First-principles data

Crystal  Space group  Case  Theory  Remark  Result
AgZn  Fd-3m  in the unit cell of AgCd  DFT-r2SCAN  -  N(E) within ~0.2 eV of EF 0.276 states/eV per atom; average band velocity magnitude at EF 13.46 10⁵ m/s
HfN2Ti  P4/mmm  ε_biax = +1.5% in the (001) plane  DFT-PBEsol  -  N(E) within ~0.2 eV of EF 0.410 states/eV per atom; average band velocity magnitude at EF 7.382 10⁵ m/s; average in-plane stress (tensile positive) 9.069 GPa
AlB2-type yttrium diboride  -  -1% uniaxial deformation along [11-20]  DFT-PBEsol  -  N(E) within ~0.2 eV of EF 0.332 states/eV per atom; average band velocity magnitude at EF 6.067 10⁵ m/s; strain-induced change in total energy 1.452 meV atom⁻¹; uniaxial stress (tension positive) -3.724 GPa
AgAl2Ta  I4/mmm  -  DFT-PBE  -  N(E) within ~0.2 eV of EF 0.685 states/eV per atom; average band velocity magnitude at EF 3.074 10⁵ m/s
Nb3S5Se  -  nanosheet  DFT-PBE  -  N(E) within ~0.2 eV of EF 0.774 states/eV per atom
Pt2SSe3  Cm  -1.6% biaxial strain in the (100) plane  PBE+D3(BJ)  doubtful  N(E) within ~0.2 eV of EF 0.195 states/eV per atom
1T-titanium(IV) telluride  P-3m1  ε_biax = -2.4% in the (0001) plane  rev-vdW-DF2  -  N(E) within ~0.2 eV of EF 0.506 states/eV per atom; average band velocity magnitude at EF 4.537 10⁵ m/s; strain-induced change in total energy 9.642 meV atom⁻¹; average in-plane stress (tensile positive) -2.432 GPa
SnSb  P6/mmm  at 3 GPa  DFT-r2SCAN  -  N(E) within ~0.2 eV of EF 0.470 states/eV per atom; average band velocity magnitude at EF 14.37 10⁵ m/s
Ga2Hf3W3  R32  ε_biax = +1.5% in the (0001) plane  LAK  -  N(E) within ~0.2 eV of EF 0.847 states/eV per atom
α-ThSi2-type lanthanum disilicide  -  shear strain of +4.5% between the [110] and [001] directions  DFT-r2SCAN  -  N(E) within ~0.2 eV of EF 0.430 states/eV per atom; strain-induced change in total energy 6.465 meV atom⁻¹; shear stress 2.032 GPa
zirconium silicon telluride  P4/nmm  -  DFT-r2SCAN  doubtful: it relaxed to a cell whose proportions differ from the given one's by over 8%  N(E) within ~0.2 eV of EF 0.241 states/eV per atom; GH 34.97 GPa; E_VRH 82.26 GPa; c11 178.2 GPa; c12 32.84 GPa; c13 18.25 GPa
Re2TaTi  P2/m  ε_biax = -0.5% in the (001) plane  DFT-r2SCAN  -  N(E) within ~0.2 eV of EF 0.473 states/eV per atom
BiLaO6Ru2  R32  -  WC  -  N(E) within ~0.2 eV of EF 0.523 states/eV per atom; electron spin polarization in an energy window around EF -69.07 %; maximum local spin moment 0.549 μ_B
Al4PBi2Sb  P3m1  -  DFT-r2SCAN  -  N(E) within ~0.2 eV of EF 0.025 states/eV per atom; GH 29.66 GPa; E_VRH 75.26 GPa; c11 96.05 GPa; c12 36.76 GPa; c13 26.05 GPa
Cd3Ta  Pm-3m  ε_biax = -1% in the (001) plane  DFT-PBEsol  -  N(E) within ~0.2 eV of EF 0.348 states/eV per atom; average band velocity magnitude at EF 5.492 10⁵ m/s; strain-induced change in total energy 2.290 meV atom⁻¹; average in-plane stress (tensile positive) -1.876 GPa
D022 niobium trialuminide  I4/mmm  -  PW91  -  N(E) within ~0.2 eV of EF 0.136 states/eV per atom
LiMg2Ag  Fm-3m  +0.75% uniaxial strain along [111]  DFT-r2SCAN  -  N(E) within ~0.2 eV of EF 0.320 states/eV per atom; average band velocity magnitude at EF 10.98 10⁵ m/s; strain-induced change in total energy 0.223 meV atom⁻¹; uniaxial stress (tension positive) 0.696 GPa
CoFe5  P-3m1  -  DFT-r2SCAN  -  N(E) within ~0.2 eV of EF 0.766 states/eV per atom; electron spin polarization in an energy window around EF -65.74 %; maximum local spin moment 2.747 μ_B
HfTi2NiSi4  Pm  -  DFT (LDA)  -  N(E) within ~0.2 eV of EF 0.549 states/eV per atom
BiPPt2Sr  I4mm  -  MS2  -  N(E) within ~0.2 eV of EF 0.496 states/eV per atom
Co3NZn  Pm-3m  -  DFT-PBE  -  N(E) within ~0.2 eV of EF 0.863 states/eV per atom; electron spin polarization in an energy window around EF -32.86 %; maximum local spin moment 0.987 μ_B
LuCoGa5  P4/mmm  -3% uniaxial strain along [001]  DFT-r2SCAN  -  N(E) within ~0.2 eV of EF 0.261 states/eV per atom; strain-induced change in total energy 7.750 meV atom⁻¹; uniaxial stress (tension positive) -5.082 GPa
Heusler Co2FeSi  -  ε_biax = +0.5% in the (001) plane  PW91  doubtful  N(E) within ~0.2 eV of EF 0.981 states/eV per atom; electron spin polarization in an energy window around EF -60.87 %
As3GaSb2  I-4m2  in the unit cell of In2GaAs3  DFT-PBE  -  N(E) within ~0.2 eV of EF 0.448 states/eV per atom
FeMnO2  I41/amd  -  DFT-PBEsol  -  N(E) within ~0.2 eV of EF 0.735 states/eV per atom; electron spin polarization in an energy window around EF -34.39 %; maximum local spin moment 4.178 μ_B
BaCaNb2O6  P4/mmm  -4.5% biaxial strain in the (001) plane  r2SCAN+rVV10  doubtful  N(E) within ~0.2 eV of EF 0.232 states/eV per atom
Heusler GeMnPd2  Fm-3m  ε_biax = +3% in the (001) plane  DFT-PBEsol  -  N(E) within ~0.2 eV of EF 0.594 states/eV per atom; average band velocity magnitude at EF 4.723 10⁵ m/s; electron spin polarization in an energy window around EF -19.39 %; maximum local spin moment 3.732 μ_B; strain-induced change in total energy 1.758 meV atom⁻¹; average in-plane stress (tensile positive) 0.625 GPa
Co2Fe3Pd  P4/mmm  in the unit cell of Fe3Co2Ni  DFT-PBEsol  -  N(E) within ~0.2 eV of EF 1.002 states/eV per atom; electron spin polarization in an energy window around EF -73.53 %; maximum local spin moment 2.706 μ_B
AuBr6Cs2In  Fm-3m  pressure: 1.5 GPa  PW91  -  N(E) within ~0.2 eV of EF 0.163 states/eV per atom
CSnTiV  P3m1  in the unit cell of GaVCSn  revTPSS  -  N(E) within ~0.2 eV of EF 0.875 states/eV per atom; average band velocity magnitude at EF 1.916 10⁵ m/s
CoNi2Si6  P-3m1  -3% biaxial strain in the (0001) plane  r2SCAN+rVV10  -  N(E) within ~0.2 eV of EF 0.114 states/eV per atom; strain-induced change in total energy 30.21 meV atom⁻¹; average in-plane stress (tensile positive) -13.89 GPa
In2BSb3  Imm2  -  DFT-PBE  -  N(E) within ~0.2 eV of EF 0.080 states/eV per atom